First-principles data

insertion reaction InCl3 + SiHCl → In(SiHCl2)Cl2 in the gas phase by ωB97X-D3(BJ) => r(In···Cl) in the product (cleaved bond) 3.69 Å, Mayer bond order of the broken In-Cl bond in the product 0.04, length of the newly formed In–Si bond in the product 2.52 Å, Mayer bond order of the product's new indium–silicon bond 0.88, length of the newly formed Si–Cl bond in the product 2.04 Å, Mayer bond order of the product's new silicon–chlorine bond 1.18
Ir(111), with a quarter layer of O in fcc hollows (2×2), after adsorbing 15.7 F per nm², 1.02 nm² cell by RPBE//r2SCAN+rVV10 (remark: a rebuilt layer, which a real surface needn't reach; r2SCAN+rVV10 missed its lab check on level shifts) => vacuum level relative to the Fermi level 7.83 eV, Φ(modified) − Φ(unmodified) 2.40 eV
an O vacancy holding one H in amorphous In-Ga-Mg oxide (In:Ga:Mg = 1:1:1), mean over sites, Fermi level at the conduction band minimum, against ½O2 and ½H2 by DFT-HSE06 (remark: a learned potential made the glass; not checked against measurements; some of its traps are shallow in r2SCAN, and may ionise in a larger cell) => formation energy in charge state -1 4.19 eV
reaction Si2H6* → SiH3SiH2* + H* on Ni/Si-terminated NiSi(111) with 1.9 dmap (1-dimethylamino-2-propoxide) per nm² preadsorbed, 1.54 nm² cell, dmap: 1-dimethylamino-2-propoxide by harmonic transition-state theory on r2SCAN+rVV10//rev-vdW-DF2 (remark: the same calculation in rev-vdW-DF2 missed its lab check on clean surfaces' barriers; the layer has a lower arrangement that the search missed; the surface itself rearranges) => decadic logarithm of the reactive sticking coefficient at 300 °C in the absence of blocking by the layer -0.1
SiH2I2 adsorbed on the Si-terminated (10-12) face of TaSi2 after preadsorption of 7.9 CH3O species per nm², surface cell area 1.53 nm² by rev-vdW-DF2 (remark: the surface itself rearranges; the layer rearranges into a lower form than its reference; an adsorbed state may be short-lived; it may split as it lands; the layer has a lower arrangement that the search missed; the search may have missed a lower arrangement of the layer; may include a further rebuilding of the surface) => length of the longest I-Si bond within the adsorbed species 2.46 Å, d(Si–H) in the adsorbate 1.49 Å
monoclinic HfO2(001) after fluorination, with 7.6 F atoms/nm² in bridge sites, surface Hf atom (bonded to 4 O and 2 F, and to Cl of the adsorbate; 1.1 Å below the adsorbate-free surface's top heavy atom) beside intact adsorbed TiCl4, adsorbate coverage of 0.95 per nm² by PBEsol ΔSCF on r2SCAN+rVV10 geometries (remark: its lab check passed, but had no case like this; one of several forms of this termination; the surface is metastable, as it has a lower form; less sure for a transition metal in a compound) => ΔBE(Hf 4f7/2) vs. the substrate peak 0.45 eV
Au [Fm-3m, No. 225], hafnium diffusion via vacancies, substitutional on the Au site, paired with V_Au by PBEsol on r2SCAN geometries (remark: not checked against measurements) => 3D migration barrier 1.50 eV, highest saddle-point energy for solute jumps, relative to the most stable solute–vacancy pair 1.50 eV, solute–vacancy binding energy (positive = attractive) 0.03 eV
clean (010) surface of β-Ga2O3, Al atom (in C4H10Al; bonded to 2 C, and to 2 O of the surface) of reacted AlEt3 (split into C4H10Al (on Ga and O) and C2H5 (on Ga)), adsorbate coverage of 0.73 per nm² by r2SCAN ΔSCF on r2SCAN+rVV10 geometries (remark: its lab check passed, but had no case like this; the surface is metastable, as it has a lower form; its calibration, in a metal, may not carry over; other products may be lower) => binding energy E_b of the aluminum 2p3/2 level with respect to the vacuum level of the surface without adsorbates (calibrated to one measured line) 79.92 eV
cyclo[CH2CH2CH2CH2CH2CH2CHCH] on the Al/Cu-terminated θ-CuAl2(101) surface by optB88-vdW//rev-vdW-DF2 (remark: the same calculation in rev-vdW-DF2 missed its lab check) => E_ad (negative = bound) -0.78 eV, energy of formation from CH4(g) and H2(g) 6.05 eV
a-Ta2O5 with OH coverage of 4.7 nm⁻², surface Ta atom (bonded to 5 O, and to S of the adsorbate; 3.8 Å below the adsorbate-free surface's top heavy atom) beside intact adsorbed EtSH, adsorbate coverage of 0.79 per nm² by HSE06 ΔSCF on r2SCAN+rVV10 geometries (remark: its lab check passed, but had no case like this; one small patch, and a learned potential made the glass; the surface is metastable, as it has a lower form; less sure for a transition metal in a compound) => ΔBE(Ta 4f7/2) vs. the substrate peak -0.38 eV
4H-SiC [P63mc], Sc on Si's site next to interstitial C, 4H polytype, charge +1, on the Si site with 4 C at 1.88 to 1.89 Å and the C site with 4 Si at 1.89 Å by DFT-r2SCAN (remark: such values missed their lab check) => C 1s initial-state CLS (binding-energy scale, perfect-crystal reference) of one atom at a distance of 4.2 Å from the defect centre 0.64 eV
a 4-atom Sn cluster on bare TaC(100), unreacted with the surface by r2SCAN+rVV10 (remark: this method missed its lab check) => energy change on going from the flat-lying to the heaped or upright form 0.57 eV